Calculated properties

BaPtZn in P6_3/mmc, uniaxial strain ε = +2% along [11-20] / PET-OMat-S (machine-learned potential) / lowest optical phonon at the zone centre (negative if imaginary): 43.56 cm⁻¹
Sr2PtO4 in Cmmm / DFT-HSE06 / volume: 16.7 Å³ per atom
Tl2LiIrCl6 in I4/m / DFT-r2SCAN / elastic constant C33: 32.23 GPa / elastic constant C44: 8.79 GPa / Poisson's ratio (Hill average): 0.367 / longitudinal speed of sound in a polycrystal: 2.707 km/s / transverse speed of sound in a polycrystal: 1.241 km/s / elastic Debye temperature: 144.7 K
RbKNa2MgZn3P4 in Cm / DFT (LDA) (remark: doubtful) / hole mass (harmonic mean over directions): 0.521 m_e
Cs2AuCdI in P4/nmm, at 6 GPa / DFT-r2SCAN / computed band gap: 0.00 eV
Cs4K2Rb2SeS3 in Fmm2 / DFT-HSE06 / mean distance from Se to its 8 nearest neighbours: 3.510 Å
PNO in I2_12_12_1, (010)-plane biaxial strain: -1% / DFT-r2SCAN / lattice constant a: 4.396 Å / lattice constant b: 4.772 Å / lattice constant c: 6.945 Å / density: 2.780 g/cm³ / mean distance to the nearest neighbour: 1.568 Å / shortest distance from N to its first shell of neighbours: 1.558 Å
LuGaAl2O6 in R3m / DFT-r2SCAN / lowest optical phonon at the zone centre (negative if imaginary): 90.57 cm⁻¹ / mean electronic relative permittivity: 3.610 / long-wavelength refractive index (mean over directions): 1.900 / birefringence (extraordinary less ordinary index): -0.049
D1a WNi4 / DFT-r2SCAN / lattice constant a: 5.684 Å / lattice constant c: 3.515 Å / density: 12.24 g/cm³ / mean distance to the nearest neighbour: 2.509 Å / shortest distance from W to its first shell of neighbours: 2.517 Å / longest distance from W to its first shell of neighbours: 2.542 Å; vs experiment: a = 5.73, c = 3.533 Å (β, D1a MoNi4-type)
Bi2InTe2Se2Cl in Cm / DFT-PBEsol (remark: doubtful) / mean electronic relative permittivity: 17.13 / long-wavelength refractive index (mean over directions): 4.139
Cd2Mg3ZnS6 in P1 / DFT-PBEsol / longitudinal speed of sound in a polycrystal: 5.088 km/s / transverse speed of sound in a polycrystal: 2.412 km/s / elastic Debye temperature: 285.7 K
TaCoSi in Cmcm / BLYP (remark: doubtful: it includes the strain energy of another functional's geometry) / formation energy: -0.39 eV per atom
NbWMo in P3m1 / DFT-HSE06 / computed band gap: 0.00 eV
K3ClBr2 in P-3m1, pressurized to 0.5 GPa / DFT-r2SCAN / lattice constant a: 4.555 Å / lattice constant c: 11.16 Å / density: 2.587 g/cm³ / mean distance to the nearest neighbour: 3.205 Å / shortest distance from Cl to its first shell of neighbours: 3.152 Å / longest distance from Cl to its first shell of neighbours: 3.152 Å
Zr3PtAl3Ge2 in P-62m / DFT-r2SCAN / resistivity from phonons at 300 K (in the basal plane): 135.9 μΩ cm / resistivity from phonons at 300 K (along c): 303.6 μΩ cm / electron-phonon coupling constant λ: 1.220 / electrons' mean free path at 300 K: 1.821 nm
ReB3 in R-3m / SG4 / volume: 9.0 Å³ per atom
NbAs in I4_1md, biaxially strained by +2% in the (110) plane, cell otherwise fixed / DFT (LDA) / energy relative to the unstrained cell: 17.90 meV/atom / mean in-plane stress, positive in tension: 8.133 GPa
FrNa2AsSe4 in I-42m, lattice fixed to that of FrNa2AsS4 / DFT-PBEsol (remark: without LO-TO splitting) / highest zone-center phonon: 302 cm⁻¹
Mg2In3GaO8 in R-3m / HSEsol+SOC / computed smallest direct gap: 3.525 eV
LuTaO4 in Cmc21 / DFT-r2SCAN / hole mass (harmonic mean over directions): 1.861 m_e
Pb7Sn3 in C2/m / AM05 (remark: doubtful: it includes the strain energy of another functional's geometry) / formation energy: 0.00 eV per atom
Zn2HfTiN4 in P2/m / rSCAN (remark: doubtful) / hole mass (harmonic mean over directions): 0.583 m_e
Cu2TlAlS4 in I-42m / DFT-HSE06 / electron effective mass: 0.18 electron masses
HfZrO4 in I-4m2, +1.5% biaxial strain in the (001) plane / DFT-PBEsol / lowest optical phonon at the zone centre (negative if imaginary): 128.5 cm⁻¹ / mean lattice thermal conductivity at 300 K: 15.92 W/(m K) / lattice thermal conductivity across the c axis at 300 K: 19.72 W/(m K) / lattice thermal conductivity along the c axis at 300 K: 8.332 W/(m K) / mean lattice thermal conductivity at 300 K with a single isotope of each element: 16.05 W/(m K)